According to DFT-HSE06, ZnCuMo2O8 (space group P-1) has a calculated band gap of 2.9 eV. According to vdW-DF2, the neutral nitrogen vacancy (site 6 of 8) in In3Ga5N8 (space group Pm) (32-atom supercell, elemental reference states) (remark: doubtful: it includes the strain energy of another functional's geometry) has an energy of formation of 1.8 eV. According to DFT-r2SCAN, Y4InSe2S (space group I4/mmm) has a formation energy from the elements of -1.7 eV per atom. At the DFT-HSE06 level, La2Fe3 (space group P-3m1) shows a net magnetic moment μ of 1.1 μB per atom.